{"compound": "PdSbF6", "space_group": "Fm-3m", "method": "HSE06 hybrid DFT", "remark": "doubtful: it includes the strain energy of another functional's geometry", "formation energy [eV/atom]": -1.8}
{"compound": "ScZrRuIn", "space_group": "P4mm", "method": "HSE06 hybrid DFT", "remark": "doubtful: it includes the strain energy of another functional's geometry", "formation energy [eV/atom]": -0.7}
{"compound": "Bi5SbTe4S5", "space_group": "Cm", "method": "MACE-MPA-0+D3(BJ) (machine-learned potential)", "formation energy [eV/atom]": -0.3}
{"compound": "Ag3ICl2Br6", "space_group": "C2/m", "method": "DFT (PBEsol)", "formation energy [eV/atom]": -0.3}
{"compound": "Fe6In2B", "space_group": "P-62m", "method": "r2SCAN meta-GGA", "formation energy [eV/atom]": 0.1}
{"compound": "BaSr2CrF8", "space_group": "P-1", "method": "MS1", "remark": "doubtful: it includes the strain energy of another functional's geometry", "formation energy [eV/atom]": -3.5}
{"compound": "YPt5Al2", "space_group": "I4/mmm", "method": "DFT (PBEsol)", "formation energy [eV/atom]": -1.1}
{"compound": "Rb3KZn2Sn2", "space_group": "Pm", "method": "DFT (PBEsol)", "formation energy [eV/atom]": -0.2}
{"compound": "Ta2NbAsP2", "space_group": "Amm2", "method": "HSE06 hybrid DFT", "remark": "doubtful: it includes the strain energy of another functional's geometry", "formation energy [eV/atom]": -1.0}
{"compound": "Sr4Cd2Bi3Sb", "space_group": "Cm", "method": "r2SCAN meta-GGA", "formation energy [eV/atom]": -0.9}
{"compound": "Rb4KF5", "space_group": "I4/mmm", "method": "HSE06 hybrid DFT", "formation energy [eV/atom]": -2.7}
{"compound": "HfTiSSe3", "space_group": "C2/m", "method": "r2SCAN+D3(BJ)", "formation energy [eV/atom]": -1.5}
{"compound": "MgRhNiIn", "space_group": "F-43m", "method": "PET-OMat-S (machine-learned potential)", "formation energy [eV/atom]": -0.4}
{"compound": "Sr4CaZn", "space_group": "P4/mmm", "method": "DFT (PBEsol)", "formation energy [eV/atom]": 0.0}
{"compound": "InGeGaTe3", "space_group": "P3m1", "method": "WC", "remark": "doubtful: it includes the strain energy of another functional's geometry", "formation energy [eV/atom]": -0.2}
{"compound": "HfZrPdS6", "space_group": "P1", "method": "DFT-LDA", "remark": "doubtful: it includes the strain energy of another functional's geometry", "formation energy [eV/atom]": -1.2}
{"compound": "Mg2MnI6", "space_group": "P-31m", "method": "DFT-LDA", "remark": "doubtful: it includes the strain energy of another functional's geometry", "formation energy [eV/atom]": -1.1}
{"compound": "ScAgAs2", "space_group": "P4/nmm", "method": "DFT (PBEsol)", "formation energy [eV/atom]": -0.7}
{"compound": "monoclinic CoSb2", "space_group": "P21/c", "method": "DFT (PBEsol)", "formation energy [eV/atom]": -0.2, "experimental value": "formation enthalpy = -54 kJ/mol (298 K)"}
{"compound": "BaNiSi", "space_group": "P4/nmm", "method": "r2SCAN-L", "remark": "doubtful: it includes the strain energy of another functional's geometry", "formation energy [eV/atom]": -0.5}
{"compound": "Ba8ZnGa2", "space_group": "C2/m", "method": "DFT (PBEsol)", "formation energy [eV/atom]": -0.2}
{"compound": "CaAg2GeSi", "space_group": "I4mm", "method": "HSE06 hybrid DFT", "remark": "doubtful: it includes the strain energy of another functional's geometry", "formation energy [eV/atom]": -0.3}
{"compound": "kusachiite (Bi2CuO4)", "method": "AM05", "remark": "not the ground state; doubtful: it includes the strain energy of another functional's geometry", "formation energy [eV/atom]": -1.0}
{"compound": "Sn2GeSSe5", "space_group": "Cm", "method": "rev-vdW-DF2", "formation energy [eV/atom]": -0.3}
{"compound": "As2OSeS", "space_group": "C2/m", "method": "SOGGA", "remark": "doubtful: it includes the strain energy of another functional's geometry", "formation energy [eV/atom]": -0.4}
{"compound": "PbFe2HfO6", "space_group": "Amm2", "method": "HSE06 hybrid DFT", "remark": "not the ground state", "formation energy [eV/atom]": -2.0}
{"compound": "AgBSe2", "space_group": "P-1", "method": "DFT-LDA", "remark": "doubtful: it includes the strain energy of another functional's geometry", "formation energy [eV/atom]": 0.1}
{"compound": "TaFeP", "space_group": "Pnma", "method": "AM05", "remark": "doubtful: it includes the strain energy of another functional's geometry", "formation energy [eV/atom]": -1.0}
{"compound": "Ni5Ga2Si", "space_group": "I4/mmm", "method": "DFT (PBEsol)", "formation energy [eV/atom]": -0.4}
{"compound": "NaLaSe2", "space_group": "R-3m", "method": "MACE-MPA-0 (machine-learned potential)", "formation energy [eV/atom]": -1.8}
{"compound": "TiNb5Ni6", "space_group": "Immm", "method": "DFT (PBEsol)", "formation energy [eV/atom]": -0.2}
{"compound": "Cu5Ge", "space_group": "Cmmm", "method": "HSE06 hybrid DFT", "remark": "doubtful: it includes the strain energy of another functional's geometry", "formation energy [eV/atom]": 0.0}